SnPdS4 (C2/m, No. 12), neutral Sn_Pd, vs. pure elements, 36 atoms/cell
functional: r²SCAN+rVV10
ΔEf: -0.74 eV

La2FeAlO6 (I4/m)
functional: PBEsol+SOC
remark: not the ground state
max. atomic spin moment ms: 3.948 μ_B
maximum absolute local orbital moment: 0.020 μ_B

MgK2GeS4 (C2, No. 5)
functional: PBEsol
lowest zone-center optical phonon frequency (negative if imaginary): 67.00 cm-1

Co2Np (Fd-3m, No. 227), neutral V_Co, 24-atom supercell
functional: PBEsol+SOC
remark: doubtful
mean density of states in a window of roughly ±0.4 eV centred on EF: 2.150 states/eV per atom
M_tot per cell: 8.38 μ_B
max. atomic spin moment ms: 1.776 μ_B
maximum absolute local orbital moment: 1.375 μ_B

AlNbZrC (P6_3mc, No. 186), Mo_Nb, 1 of 8 replaced
functional: r2SCAN
mean density of states in a window of roughly ±0.4 eV centred on EF: 0.354 states/eV per atom

VNbO4 (I41/a), (001) surface, 5.1 Å film
functional: PBEsol
magnetic moment: 0.33 μB/atom

PtW4Ta5 (P4/mmm, No. 123), (101) facet, 12.7 Å thick
functional: LDA
remark: doubtful: it includes the strain energy of another functional's geometry
surface energy σ: 3.79 J/m2

ZnZr4Hf (P4/mmm, No. 123)
functional: LDA
computed band-gap energy: 0.00 eV

TiZrHfSe6 (Cm, No. 8)
functional: r²SCAN+D3(BJ)
ΔHf: -1.47 eV/atom

Cu3As2O8 (P-1, No. 2), Si_As, 1 of 4 replaced
functional: WC
remark: not the ground state; doubtful: the moment doesn't fit the electron count, so bands are partly filled on this k-mesh
M_tot per cell: 1.869 μ_B
max. atomic spin moment ms: 0.521 μ_B

InCuAu (I4/mmm, No. 139), (001) facet, 6.8 Å thick
functional: r2SCAN
computed band-gap energy: 0.00 eV

Ti4HfC2N3 (C2/m, No. 12), (001) facet, 4.8 Å thick
functional: PBEsol
computed band-gap energy: 0.00 eV

B11 AuTi (P4/nmm, No. 129), Pb_Ti, 1 of 16 replaced
functional: MS-B86bl
mean density of states in a window of roughly ±0.4 eV centred on EF: 0.587 states/eV per atom

MnPd2Te4 (I4_1/amd, No. 141), Se_Te, 1 of 16 replaced
functional: PBEsol+DMFT
largest screened d-shell local moment in the paramagnetic phase: 3.545 μ_B
max. instantaneous d moment: 3.712 μ_B

Ta3Te4 (P6_3/m, No. 176)
functional: r2SCAN
mass per unit volume: 9.534 g cm⁻³
average nearest-neighbour interatomic distance: 2.811 Å
a-axis length: 10.79 Å
c-axis lattice parameter: 3.637 Å
average nearest-neighbor distance around Ta (CN = 8): 2.881 Å

AlIn4N3P2 (R3m, No. 160)
functional: PET-OMat-S (machine-learned potential)
remark: without LO-TO splitting
top zone-centre optical mode: 690 cm-1

MnAlGe (Pnma), (100) surface, 9.3 Å film
functional: vdW-DF-C09
magnetic moment: 0.74 μB/atom

D0c AlPt3
functional: r²SCAN+rVV10
mean density of states in a window of roughly ±0.4 eV centred on EF: 0.471 states/eV per atom

Zr2Ge3SiN8 (R3m, No. 160), Sb_Si, 1 of 4 replaced
functional: v2-sregTM
M_tot per cell: 0.927 μ_B
max. atomic spin moment ms: 0.204 μ_B

IrMnMoSi (F-43m, No. 216)
functional: PBEsol
elastic-constant Debye temperature TD: 440.4 K

Sb2S3 (P21/c), sheet, 2 layers
functional: rVV10
E_vac − E_CBM: 4.28 eV

Al3GaP3As (P3m1, No. 156), (11-20) facet, 9.7 Å thick
functional: PBEsol
E_vac − E_CBM: 4.02 eV

Al3VZr2 (R-3m, No. 166), neutral v_Al, vs. pure elements, 24 atoms/cell
functional: PET-OMat-S (machine-learned potential)
ΔEf: 2.63 eV

alpha-thorium tetrachloride, (101) facet, 11.5 Å thick
functional: PBEsol
ionization potential: 8.18 eV